formula  space group  system  functional  average nearest-neighbor distance ⟨dNN⟩ [Å]  shortest B nearest-neighbour distance [Å]  longest B–neighbour distance in the first coordination sphere [Å]
CoFeB2  P2_1/m  +3% strain along [100], no Poisson relaxation  PBE  1.972  1.812  1.820